Relaxed structures from a DFT study of an adlayer of Cp on Ir(100)

They can include metastable forms and reference structures, such as a clean host or a free molecule. Learned potentials proposed many of the starting structures, and made any amorphous part.

A slab (C5H5Ir125), relaxed in rev-vdW-DF2 with the first 75 atoms held:
135
Lattice="13.643 0 0 0 13.643 0 0 0 27.5" pbc="T T F"
Ir 0 0 6
Ir 2.729 0 6
Ir 5.457 0 6
Ir 8.186 0 6
Ir 10.914 0 6
Ir 0 2.729 6
Ir 2.729 2.729 6
Ir 5.457 2.729 6
Ir 8.186 2.729 6
Ir 10.914 2.729 6
Ir 0 5.457 6
Ir 2.729 5.457 6
Ir 5.457 5.457 6
Ir 8.186 5.457 6
Ir 10.914 5.457 6
Ir 0 8.186 6
Ir 2.729 8.186 6
Ir 5.457 8.186 6
Ir 8.186 8.186 6
Ir 10.914 8.186 6
Ir 0 10.914 6
Ir 2.729 10.914 6
Ir 5.457 10.914 6
Ir 8.186 10.914 6
Ir 10.914 10.914 6
Ir 1.364 1.364 7.929
Ir 4.093 1.364 7.929
Ir 6.822 1.364 7.929
Ir 9.55 1.364 7.929
Ir 12.279 1.364 7.929
Ir 1.364 4.093 7.929
Ir 4.093 4.093 7.929
Ir 6.822 4.093 7.929
Ir 9.55 4.093 7.929
Ir 12.279 4.093 7.929
Ir 1.364 6.822 7.929
Ir 4.093 6.822 7.929
Ir 6.822 6.822 7.929
Ir 9.55 6.822 7.929
Ir 12.279 6.822 7.929
Ir 1.364 9.55 7.929
Ir 4.093 9.55 7.929
Ir 6.822 9.55 7.929
Ir 9.55 9.55 7.929
Ir 12.279 9.55 7.929
Ir 1.364 12.279 7.929
Ir 4.093 12.279 7.929
Ir 6.822 12.279 7.929
Ir 9.55 12.279 7.929
Ir 12.279 12.279 7.929
Ir 0 0 9.859
Ir 2.729 0 9.859
Ir 5.457 0 9.859
Ir 8.186 0 9.859
Ir 10.914 0 9.859
Ir 0 2.729 9.859
Ir 2.729 2.729 9.859
Ir 5.457 2.729 9.859
Ir 8.186 2.729 9.859
Ir 10.914 2.729 9.859
Ir 0 5.457 9.859
Ir 2.729 5.457 9.859
Ir 5.457 5.457 9.859
Ir 8.186 5.457 9.859
Ir 10.914 5.457 9.859
Ir 0 8.186 9.859
Ir 2.729 8.186 9.859
Ir 5.457 8.186 9.859
Ir 8.186 8.186 9.859
Ir 10.914 8.186 9.859
Ir 0 10.914 9.859
Ir 2.729 10.914 9.859
Ir 5.457 10.914 9.859
Ir 8.186 10.914 9.859
Ir 10.914 10.914 9.859
Ir 6.807 1.35 11.832
Ir 1.361 1.369 11.817
Ir 4.089 1.364 11.831
Ir 9.547 1.368 11.807
Ir 12.277 1.368 11.808
Ir 1.358 4.096 11.804
Ir 4.092 4.093 11.804
Ir 6.825 4.09 11.807
Ir 9.55 4.093 11.811
Ir 12.276 4.094 11.811
Ir 1.361 6.824 11.809
Ir 4.092 6.821 11.806
Ir 6.825 6.82 11.808
Ir 9.551 6.819 11.811
Ir 12.278 6.821 11.811
Ir 1.363 9.548 11.821
Ir 4.094 9.547 11.818
Ir 6.827 9.546 11.817
Ir 9.553 9.544 11.804
Ir 12.281 9.547 11.809
Ir 1.361 12.28 11.818
Ir 4.1 12.286 11.803
Ir 6.821 12.275 11.831
Ir 9.551 12.278 11.804
Ir 12.278 12.278 11.806
Ir 10.914 0.001 13.627
Ir 13.623 0.002 13.627
Ir -0.001 2.731 13.631
Ir 8.185 2.728 13.632
Ir 10.913 2.727 13.63
Ir 2.722 2.755 13.63
Ir 5.455 2.759 13.629
Ir -0.001 5.457 13.63
Ir 2.726 5.458 13.628
Ir 5.458 5.457 13.627
Ir 8.185 5.456 13.63
Ir 10.914 5.457 13.629
Ir 0 8.186 13.631
Ir 2.729 8.169 13.631
Ir 5.459 8.165 13.627
Ir 8.188 8.184 13.631
Ir 10.915 8.185 13.63
Ir 8.212 10.908 13.63
Ir 10.915 10.912 13.628
Ir 13.626 10.915 13.631
Ir 8.216 13.641 13.629
Ir 5.486 0.029 13.739
Ir 2.742 10.928 13.667
Ir 5.45 10.897 13.665
Ir 2.711 13.636 13.665
C 3.351 11.537 15.645
C 4.836 11.315 15.678
C 3.129 13.022 15.678
C 4.458 0.014 15.781
C 5.471 12.643 15.78
H 4.595 1.018 16.182
H 6.474 12.78 16.183
H 5.228 10.488 16.28
H 2.732 10.918 16.307
H 2.302 13.415 16.28

A slab (C5H5Ir125), relaxed in rev-vdW-DF2 with the first 75 atoms held:
135
Lattice="13.643 0 0 0 13.643 0 0 0 27.5" pbc="T T F"
Ir 0 0 6
Ir 2.729 0 6
Ir 5.457 0 6
Ir 8.186 0 6
Ir 10.914 0 6
Ir 0 2.729 6
Ir 2.729 2.729 6
Ir 5.457 2.729 6
Ir 8.186 2.729 6
Ir 10.914 2.729 6
Ir 0 5.457 6
Ir 2.729 5.457 6
Ir 5.457 5.457 6
Ir 8.186 5.457 6
Ir 10.914 5.457 6
Ir 0 8.186 6
Ir 2.729 8.186 6
Ir 5.457 8.186 6
Ir 8.186 8.186 6
Ir 10.914 8.186 6
Ir 0 10.914 6
Ir 2.729 10.914 6
Ir 5.457 10.914 6
Ir 8.186 10.914 6
Ir 10.914 10.914 6
Ir 1.364 1.364 7.929
Ir 4.093 1.364 7.929
Ir 6.822 1.364 7.929
Ir 9.55 1.364 7.929
Ir 12.279 1.364 7.929
Ir 1.364 4.093 7.929
Ir 4.093 4.093 7.929
Ir 6.822 4.093 7.929
Ir 9.55 4.093 7.929
Ir 12.279 4.093 7.929
Ir 1.364 6.822 7.929
Ir 4.093 6.822 7.929
Ir 6.822 6.822 7.929
Ir 9.55 6.822 7.929
Ir 12.279 6.822 7.929
Ir 1.364 9.55 7.929
Ir 4.093 9.55 7.929
Ir 6.822 9.55 7.929
Ir 9.55 9.55 7.929
Ir 12.279 9.55 7.929
Ir 1.364 12.279 7.929
Ir 4.093 12.279 7.929
Ir 6.822 12.279 7.929
Ir 9.55 12.279 7.929
Ir 12.279 12.279 7.929
Ir 0 0 9.859
Ir 2.729 0 9.859
Ir 5.457 0 9.859
Ir 8.186 0 9.859
Ir 10.914 0 9.859
Ir 0 2.729 9.859
Ir 2.729 2.729 9.859
Ir 5.457 2.729 9.859
Ir 8.186 2.729 9.859
Ir 10.914 2.729 9.859
Ir 0 5.457 9.859
Ir 2.729 5.457 9.859
Ir 5.457 5.457 9.859
Ir 8.186 5.457 9.859
Ir 10.914 5.457 9.859
Ir 0 8.186 9.859
Ir 2.729 8.186 9.859
Ir 5.457 8.186 9.859
Ir 8.186 8.186 9.859
Ir 10.914 8.186 9.859
Ir 0 10.914 9.859
Ir 2.729 10.914 9.859
Ir 5.457 10.914 9.859
Ir 8.186 10.914 9.859
Ir 10.914 10.914 9.859
Ir 1.363 1.365 11.806
Ir 4.09 1.363 11.819
Ir 6.828 1.357 11.803
Ir 9.549 1.368 11.83
Ir 12.279 1.365 11.804
Ir 1.366 4.096 11.809
Ir 4.091 4.095 11.821
Ir 6.822 4.096 11.819
Ir 9.555 4.096 11.818
Ir 12.281 4.099 11.804
Ir 1.363 6.822 11.811
Ir 4.09 6.819 11.809
Ir 6.821 6.822 11.806
Ir 9.553 6.823 11.808
Ir 12.28 6.824 11.811
Ir 1.361 9.549 11.811
Ir 4.086 9.547 11.804
Ir 6.82 9.55 11.804
Ir 9.554 9.553 11.806
Ir 12.278 9.551 11.811
Ir 1.363 12.275 11.808
Ir 4.09 12.274 11.818
Ir 6.817 12.279 11.832
Ir 9.535 12.293 11.832
Ir 12.275 12.275 11.807
Ir 0 -0.001 13.627
Ir 10.945 0.002 13.629
Ir 0.001 2.731 13.628
Ir 2.712 2.729 13.631
Ir 10.94 2.735 13.63
Ir 0 5.458 13.63
Ir 2.728 5.457 13.632
Ir 5.457 5.474 13.631
Ir 8.188 5.477 13.628
Ir 10.917 5.458 13.631
Ir -0.001 8.186 13.629
Ir 2.728 8.185 13.63
Ir 5.455 8.185 13.627
Ir 8.187 8.186 13.627
Ir 10.913 8.187 13.63
Ir -0.001 10.916 13.63
Ir 2.727 10.912 13.631
Ir 5.45 10.887 13.63
Ir 8.184 10.883 13.629
Ir 10.914 10.915 13.632
Ir 2.708 13.642 13.627
Ir 5.437 0.007 13.668
Ir 5.471 2.716 13.667
Ir 8.179 2.744 13.666
Ir 8.217 13.615 13.74
C 6.082 2.116 15.647
C 5.832 0.636 15.684
C 7.572 2.311 15.679
C 8.182 0.968 15.78
C 7.147 13.62 15.783
H 9.177 0.811 16.197
H 7.266 12.61 16.174
H 4.995 0.257 16.28
H 5.476 2.75 16.307
H 7.979 3.126 16.287

A slab (C10H10Ir125), relaxed in rev-vdW-DF2 with the first 75 atoms held:
145
Lattice="13.643 0 0 0 13.643 0 0 0 27.5" pbc="T T F"
Ir 0 0 6
Ir 2.729 0 6
Ir 5.457 0 6
Ir 8.186 0 6
Ir 10.914 0 6
Ir 0 2.729 6
Ir 2.729 2.729 6
Ir 5.457 2.729 6
Ir 8.186 2.729 6
Ir 10.914 2.729 6
Ir 0 5.457 6
Ir 2.729 5.457 6
Ir 5.457 5.457 6
Ir 8.186 5.457 6
Ir 10.914 5.457 6
Ir 0 8.186 6
Ir 2.729 8.186 6
Ir 5.457 8.186 6
Ir 8.186 8.186 6
Ir 10.914 8.186 6
Ir 0 10.914 6
Ir 2.729 10.914 6
Ir 5.457 10.914 6
Ir 8.186 10.914 6
Ir 10.914 10.914 6
Ir 1.364 1.364 7.929
Ir 4.093 1.364 7.929
Ir 6.822 1.364 7.929
Ir 9.55 1.364 7.929
Ir 12.279 1.364 7.929
Ir 1.364 4.093 7.929
Ir 4.093 4.093 7.929
Ir 6.822 4.093 7.929
Ir 9.55 4.093 7.929
Ir 12.279 4.093 7.929
Ir 1.364 6.822 7.929
Ir 4.093 6.822 7.929
Ir 6.822 6.822 7.929
Ir 9.55 6.822 7.929
Ir 12.279 6.822 7.929
Ir 1.364 9.55 7.929
Ir 4.093 9.55 7.929
Ir 6.822 9.55 7.929
Ir 9.55 9.55 7.929
Ir 12.279 9.55 7.929
Ir 1.364 12.279 7.929
Ir 4.093 12.279 7.929
Ir 6.822 12.279 7.929
Ir 9.55 12.279 7.929
Ir 12.279 12.279 7.929
Ir 0 0 9.859
Ir 2.729 0 9.859
Ir 5.457 0 9.859
Ir 8.186 0 9.859
Ir 10.914 0 9.859
Ir 0 2.729 9.859
Ir 2.729 2.729 9.859
Ir 5.457 2.729 9.859
Ir 8.186 2.729 9.859
Ir 10.914 2.729 9.859
Ir 0 5.457 9.859
Ir 2.729 5.457 9.859
Ir 5.457 5.457 9.859
Ir 8.186 5.457 9.859
Ir 10.914 5.457 9.859
Ir 0 8.186 9.859
Ir 2.729 8.186 9.859
Ir 5.457 8.186 9.859
Ir 8.186 8.186 9.859
Ir 10.914 8.186 9.859
Ir 0 10.914 9.859
Ir 2.729 10.914 9.859
Ir 5.457 10.914 9.859
Ir 8.186 10.914 9.859
Ir 10.914 10.914 9.859
Ir 1.366 1.369 11.829
Ir 4.094 1.365 11.803
Ir 6.82 1.363 11.806
Ir 9.542 1.362 11.815
Ir 12.286 1.356 11.798
Ir 1.368 4.094 11.828
Ir 4.095 4.097 11.8
Ir 6.819 4.089 11.8
Ir 9.547 4.092 11.828
Ir 12.279 4.093 11.823
Ir 1.372 6.824 11.815
Ir 4.094 6.823 11.806
Ir 6.82 6.821 11.803
Ir 9.548 6.816 11.829
Ir 12.271 6.83 11.798
Ir 9.558 9.531 11.823
Ir 12.28 9.549 11.818
Ir 1.373 9.558 11.81
Ir 4.094 9.554 11.806
Ir 6.822 9.553 11.805
Ir 1.356 12.298 11.823
Ir 4.093 12.276 11.805
Ir 6.82 12.275 11.806
Ir 9.541 12.271 11.81
Ir 12.277 12.28 11.818
Ir 2.761 0.002 13.628
Ir 5.458 -0.001 13.626
Ir 2.757 2.735 13.631
Ir 5.457 2.73 13.627
Ir 8.165 2.728 13.632
Ir 2.749 5.458 13.632
Ir 5.457 5.455 13.627
Ir 8.157 5.451 13.631
Ir 2.746 8.19 13.626
Ir 5.456 8.187 13.626
Ir 8.154 8.184 13.628
Ir 0.005 10.908 13.625
Ir 2.729 10.918 13.631
Ir 5.457 10.914 13.628
Ir 8.186 10.911 13.631
Ir 10.91 10.921 13.625
Ir 8.168 13.639 13.626
Ir 10.897 0.002 13.659
Ir 10.924 2.693 13.665
Ir 13.637 2.731 13.667
Ir 10.921 5.455 13.667
Ir 13.633 5.493 13.665
Ir 0.017 8.184 13.659
Ir 10.882 8.217 13.741
Ir 0.032 13.611 13.741
C 11.528 2.08 15.641
C 13.029 6.106 15.641
C 11.339 0.587 15.672
C 13.01 2.335 15.681
C 11.547 5.852 15.681
C 13.218 7.599 15.672
C 0.03 1.022 15.788
C 10.885 7.165 15.788
C 11.873 8.202 15.779
C 12.686 13.627 15.779
H 1.041 0.907 16.177
H 9.874 7.281 16.177
H 11.711 9.198 16.19
H 12.848 12.632 16.191
H 10.526 0.18 16.284
H 10.892 2.668 16.317
H 13.388 3.164 16.289
H 11.169 5.024 16.289
H 0.021 5.517 16.316
H 0.389 8.005 16.283

A slab (C10H10Ir125), relaxed in rev-vdW-DF2 with the first 75 atoms held:
145
Lattice="13.643 0 0 0 13.643 0 0 0 27.5" pbc="T T F"
Ir 0 0 6
Ir 2.729 0 6
Ir 5.457 0 6
Ir 8.186 0 6
Ir 10.914 0 6
Ir 0 2.729 6
Ir 2.729 2.729 6
Ir 5.457 2.729 6
Ir 8.186 2.729 6
Ir 10.914 2.729 6
Ir 0 5.457 6
Ir 2.729 5.457 6
Ir 5.457 5.457 6
Ir 8.186 5.457 6
Ir 10.914 5.457 6
Ir 0 8.186 6
Ir 2.729 8.186 6
Ir 5.457 8.186 6
Ir 8.186 8.186 6
Ir 10.914 8.186 6
Ir 0 10.914 6
Ir 2.729 10.914 6
Ir 5.457 10.914 6
Ir 8.186 10.914 6
Ir 10.914 10.914 6
Ir 1.364 1.364 7.929
Ir 4.093 1.364 7.929
Ir 6.822 1.364 7.929
Ir 9.55 1.364 7.929
Ir 12.279 1.364 7.929
Ir 1.364 4.093 7.929
Ir 4.093 4.093 7.929
Ir 6.822 4.093 7.929
Ir 9.55 4.093 7.929
Ir 12.279 4.093 7.929
Ir 1.364 6.822 7.929
Ir 4.093 6.822 7.929
Ir 6.822 6.822 7.929
Ir 9.55 6.822 7.929
Ir 12.279 6.822 7.929
Ir 1.364 9.55 7.929
Ir 4.093 9.55 7.929
Ir 6.822 9.55 7.929
Ir 9.55 9.55 7.929
Ir 12.279 9.55 7.929
Ir 1.364 12.279 7.929
Ir 4.093 12.279 7.929
Ir 6.822 12.279 7.929
Ir 9.55 12.279 7.929
Ir 12.279 12.279 7.929
Ir 0 0 9.859
Ir 2.729 0 9.859
Ir 5.457 0 9.859
Ir 8.186 0 9.859
Ir 10.914 0 9.859
Ir 0 2.729 9.859
Ir 2.729 2.729 9.859
Ir 5.457 2.729 9.859
Ir 8.186 2.729 9.859
Ir 10.914 2.729 9.859
Ir 0 5.457 9.859
Ir 2.729 5.457 9.859
Ir 5.457 5.457 9.859
Ir 8.186 5.457 9.859
Ir 10.914 5.457 9.859
Ir 0 8.186 9.859
Ir 2.729 8.186 9.859
Ir 5.457 8.186 9.859
Ir 8.186 8.186 9.859
Ir 10.914 8.186 9.859
Ir 0 10.914 9.859
Ir 2.729 10.914 9.859
Ir 5.457 10.914 9.859
Ir 8.186 10.914 9.859
Ir 10.914 10.914 9.859
Ir 1.363 1.366 11.813
Ir 4.096 1.368 11.821
Ir 6.833 1.377 11.797
Ir 9.551 1.364 11.826
Ir 12.279 1.364 11.812
Ir 1.363 4.097 11.802
Ir 4.093 4.099 11.812
Ir 6.817 4.095 11.83
Ir 9.535 4.079 11.83
Ir 12.273 4.095 11.803
Ir 1.36 6.822 11.803
Ir 4.091 6.828 11.799
Ir 6.82 6.822 11.803
Ir 9.551 6.817 11.806
Ir 12.272 6.818 11.803
Ir 6.817 9.546 11.801
Ir 9.552 9.545 11.803
Ir 12.276 9.542 11.815
Ir 1.361 9.55 11.83
Ir 4.075 9.567 11.828
Ir 1.372 12.269 11.801
Ir 4.091 12.283 11.836
Ir 6.824 12.277 11.812
Ir 9.554 12.277 11.81
Ir 12.28 12.271 11.809
Ir 0 2.746 13.628
Ir 10.946 2.726 13.629
Ir 2.711 2.75 13.624
Ir 2.728 5.459 13.626
Ir 5.449 5.485 13.628
Ir 8.184 5.488 13.627
Ir 10.913 5.456 13.631
Ir 13.639 5.455 13.626
Ir 2.727 8.155 13.628
Ir 5.454 8.187 13.629
Ir 8.185 8.187 13.626
Ir 10.913 8.182 13.629
Ir 13.636 8.16 13.629
Ir 5.488 10.899 13.63
Ir 8.189 10.894 13.624
Ir 10.897 10.912 13.627
Ir 10.925 13.636 13.631
Ir 2.705 0.019 13.665
Ir 5.496 0.018 13.667
Ir 5.441 2.724 13.668
Ir 8.22 2.761 13.744
Ir 2.761 10.885 13.747
Ir 13.625 10.918 13.665
Ir 0.012 13.627 13.666
Ir 8.182 13.628 13.661
C 6.1 0.625 15.643
C 0.611 13.01 15.645
C 7.591 0.419 15.677
C 5.862 2.11 15.679
C 0.398 11.523 15.68
C 2.097 13.242 15.677
C 8.209 1.757 15.784
C 7.184 2.757 15.785
C 1.731 10.896 15.784
C 2.739 11.914 15.78
H 9.209 1.905 16.191
H 7.311 3.764 16.181
H 1.874 9.894 16.189
H 3.741 11.778 16.186
H 5.5 0.005 16.324
H 2.477 0.426 16.288
H 5.034 2.495 16.286
H 13.218 11.125 16.283
H 7.991 13.242 16.284
H 13.633 13.624 16.311

A slab (C10H10Ir125), relaxed in rev-vdW-DF2 with the first 75 atoms held:
145
Lattice="13.643 0 0 0 13.643 0 0 0 27.5" pbc="T T F"
Ir 0 0 6
Ir 2.729 0 6
Ir 5.457 0 6
Ir 8.186 0 6
Ir 10.914 0 6
Ir 0 2.729 6
Ir 2.729 2.729 6
Ir 5.457 2.729 6
Ir 8.186 2.729 6
Ir 10.914 2.729 6
Ir 0 5.457 6
Ir 2.729 5.457 6
Ir 5.457 5.457 6
Ir 8.186 5.457 6
Ir 10.914 5.457 6
Ir 0 8.186 6
Ir 2.729 8.186 6
Ir 5.457 8.186 6
Ir 8.186 8.186 6
Ir 10.914 8.186 6
Ir 0 10.914 6
Ir 2.729 10.914 6
Ir 5.457 10.914 6
Ir 8.186 10.914 6
Ir 10.914 10.914 6
Ir 1.364 1.364 7.929
Ir 4.093 1.364 7.929
Ir 6.822 1.364 7.929
Ir 9.55 1.364 7.929
Ir 12.279 1.364 7.929
Ir 1.364 4.093 7.929
Ir 4.093 4.093 7.929
Ir 6.822 4.093 7.929
Ir 9.55 4.093 7.929
Ir 12.279 4.093 7.929
Ir 1.364 6.822 7.929
Ir 4.093 6.822 7.929
Ir 6.822 6.822 7.929
Ir 9.55 6.822 7.929
Ir 12.279 6.822 7.929
Ir 1.364 9.55 7.929
Ir 4.093 9.55 7.929
Ir 6.822 9.55 7.929
Ir 9.55 9.55 7.929
Ir 12.279 9.55 7.929
Ir 1.364 12.279 7.929
Ir 4.093 12.279 7.929
Ir 6.822 12.279 7.929
Ir 9.55 12.279 7.929
Ir 12.279 12.279 7.929
Ir 0 0 9.859
Ir 2.729 0 9.859
Ir 5.457 0 9.859
Ir 8.186 0 9.859
Ir 10.914 0 9.859
Ir 0 2.729 9.859
Ir 2.729 2.729 9.859
Ir 5.457 2.729 9.859
Ir 8.186 2.729 9.859
Ir 10.914 2.729 9.859
Ir 0 5.457 9.859
Ir 2.729 5.457 9.859
Ir 5.457 5.457 9.859
Ir 8.186 5.457 9.859
Ir 10.914 5.457 9.859
Ir 0 8.186 9.859
Ir 2.729 8.186 9.859
Ir 5.457 8.186 9.859
Ir 8.186 8.186 9.859
Ir 10.914 8.186 9.859
Ir 0 10.914 9.859
Ir 2.729 10.914 9.859
Ir 5.457 10.914 9.859
Ir 8.186 10.914 9.859
Ir 10.914 10.914 9.859
Ir 1.359 1.365 11.817
Ir 4.094 1.375 11.796
Ir 6.819 1.362 11.824
Ir 9.554 1.36 11.799
Ir 12.278 1.363 11.805
Ir 1.36 4.098 11.816
Ir 4.086 4.094 11.826
Ir 6.805 4.076 11.825
Ir 9.552 4.095 11.802
Ir 12.279 4.093 11.807
Ir 1.36 6.822 11.801
Ir 4.09 6.821 11.811
Ir 6.828 6.816 11.811
Ir 9.555 6.817 11.815
Ir 12.279 6.817 11.803
Ir 4.09 9.55 11.814
Ir 9.55 9.545 11.83
Ir 12.278 9.548 11.803
Ir 1.361 9.552 11.804
Ir 6.832 9.555 11.8
Ir 1.361 12.28 11.816
Ir 4.092 12.281 11.821
Ir 6.821 12.274 11.832
Ir 9.539 12.257 11.823
Ir 12.277 12.28 11.803
Ir 8.212 0.023 13.627
Ir 13.625 -0.001 13.63
Ir 8.217 2.727 13.625
Ir 10.914 2.728 13.626
Ir 13.623 2.73 13.626
Ir 8.187 5.436 13.627
Ir -0.001 5.459 13.63
Ir 2.723 5.484 13.63
Ir 5.456 5.473 13.628
Ir 10.916 5.455 13.63
Ir 0.001 8.184 13.627
Ir 2.711 8.186 13.628
Ir 10.94 8.178 13.628
Ir 0.001 10.916 13.627
Ir 2.709 10.901 13.629
Ir 10.946 10.912 13.628
Ir 10.914 13.64 13.629
Ir 2.739 0.017 13.67
Ir 5.444 0.004 13.664
Ir 2.709 2.724 13.664
Ir 5.486 2.76 13.741
Ir 5.472 8.195 13.666
Ir 8.182 8.164 13.665
Ir 5.441 10.888 13.662
Ir 8.217 10.945 13.746
C 3.347 0.633 15.644
C 6.089 8.799 15.643
C 4.834 0.405 15.678
C 3.133 2.122 15.677
C 7.574 8.568 15.68
C 5.876 10.288 15.673
C 5.474 1.732 15.787
C 4.466 2.749 15.782
C 8.217 9.892 15.786
C 7.213 10.914 15.78
H 6.479 1.866 16.185
H 4.608 3.752 16.182
H 9.223 10.023 16.181
H 7.363 11.911 16.194
H 2.726 0.022 16.313
H 2.31 2.518 16.282
H 7.963 7.738 16.279
H 5.467 8.187 16.309
H 5.055 10.674 16.29
H 5.216 13.227 16.294

A slab (C10H10Ir125), relaxed in rev-vdW-DF2 with the first 75 atoms held:
145
Lattice="13.643 0 0 0 13.643 0 0 0 27.5" pbc="T T F"
Ir 0 0 6
Ir 2.729 0 6
Ir 5.457 0 6
Ir 8.186 0 6
Ir 10.914 0 6
Ir 0 2.729 6
Ir 2.729 2.729 6
Ir 5.457 2.729 6
Ir 8.186 2.729 6
Ir 10.914 2.729 6
Ir 0 5.457 6
Ir 2.729 5.457 6
Ir 5.457 5.457 6
Ir 8.186 5.457 6
Ir 10.914 5.457 6
Ir 0 8.186 6
Ir 2.729 8.186 6
Ir 5.457 8.186 6
Ir 8.186 8.186 6
Ir 10.914 8.186 6
Ir 0 10.914 6
Ir 2.729 10.914 6
Ir 5.457 10.914 6
Ir 8.186 10.914 6
Ir 10.914 10.914 6
Ir 1.364 1.364 7.929
Ir 4.093 1.364 7.929
Ir 6.822 1.364 7.929
Ir 9.55 1.364 7.929
Ir 12.279 1.364 7.929
Ir 1.364 4.093 7.929
Ir 4.093 4.093 7.929
Ir 6.822 4.093 7.929
Ir 9.55 4.093 7.929
Ir 12.279 4.093 7.929
Ir 1.364 6.822 7.929
Ir 4.093 6.822 7.929
Ir 6.822 6.822 7.929
Ir 9.55 6.822 7.929
Ir 12.279 6.822 7.929
Ir 1.364 9.55 7.929
Ir 4.093 9.55 7.929
Ir 6.822 9.55 7.929
Ir 9.55 9.55 7.929
Ir 12.279 9.55 7.929
Ir 1.364 12.279 7.929
Ir 4.093 12.279 7.929
Ir 6.822 12.279 7.929
Ir 9.55 12.279 7.929
Ir 12.279 12.279 7.929
Ir 0 0 9.859
Ir 2.729 0 9.859
Ir 5.457 0 9.859
Ir 8.186 0 9.859
Ir 10.914 0 9.859
Ir 0 2.729 9.859
Ir 2.729 2.729 9.859
Ir 5.457 2.729 9.859
Ir 8.186 2.729 9.859
Ir 10.914 2.729 9.859
Ir 0 5.457 9.859
Ir 2.729 5.457 9.859
Ir 5.457 5.457 9.859
Ir 8.186 5.457 9.859
Ir 10.914 5.457 9.859
Ir 0 8.186 9.859
Ir 2.729 8.186 9.859
Ir 5.457 8.186 9.859
Ir 8.186 8.186 9.859
Ir 10.914 8.186 9.859
Ir 0 10.914 9.859
Ir 2.729 10.914 9.859
Ir 5.457 10.914 9.859
Ir 8.186 10.914 9.859
Ir 10.914 10.914 9.859
Ir 12.292 1.346 11.826
Ir 1.365 1.358 11.83
Ir 4.092 1.371 11.83
Ir 6.809 1.383 11.826
Ir 9.55 1.364 11.801
Ir 1.363 4.094 11.812
Ir 4.105 4.091 11.797
Ir 6.822 4.097 11.832
Ir 9.55 4.094 11.803
Ir 12.275 4.09 11.801
Ir 1.365 6.821 11.814
Ir 4.098 6.825 11.814
Ir 6.827 6.824 11.816
Ir 9.552 6.825 11.802
Ir 12.277 6.822 11.804
Ir 1.359 9.547 11.814
Ir 6.823 9.549 11.804
Ir 9.548 9.547 11.802
Ir 12.273 9.547 11.816
Ir 4.092 9.55 11.814
Ir 1.352 12.281 11.797
Ir 4.094 12.278 11.812
Ir 6.825 12.282 11.802
Ir 9.55 12.278 11.803
Ir 12.278 12.275 11.832
Ir 8.185 0.002 13.627
Ir 10.881 0 13.628
Ir 8.219 2.728 13.628
Ir 10.915 2.727 13.627
Ir 13.626 2.756 13.626
Ir 8.213 5.464 13.628
Ir 10.917 5.458 13.626
Ir 13.626 5.458 13.628
Ir -0.001 8.164 13.627
Ir 2.728 8.186 13.633
Ir 5.458 8.207 13.627
Ir 8.188 8.186 13.63
Ir 10.912 8.185 13.63
Ir 5.475 10.914 13.628
Ir 8.184 10.913 13.626
Ir 10.887 10.908 13.628
Ir 5.474 13.616 13.626
Ir 13.615 0.032 13.745
Ir 5.484 2.697 13.743
Ir 2.72 2.759 13.662
Ir 2.742 5.446 13.666
Ir 5.455 5.481 13.668
Ir 0.003 10.891 13.668
Ir 2.714 10.925 13.666
Ir 2.738 13.613 13.663
C 3.349 4.839 15.646
C 2.106 11.532 15.645
C 3.173 3.344 15.672
C 4.825 5.107 15.686
C 0.629 11.268 15.685
C 2.285 13.028 15.673
C 4.529 2.752 15.777
C 5.502 3.804 15.786
C 13.598 12.573 15.786
C 0.932 13.622 15.779
H 0.759 0.964 16.213
H 4.704 1.768 16.212
H 6.518 3.699 16.163
H 12.583 12.681 16.165
H 2.372 2.937 16.301
H 2.708 5.433 16.31
H 5.195 5.952 16.276
H 0.257 10.425 16.276
H 2.746 10.937 16.31
H 3.088 13.432 16.302
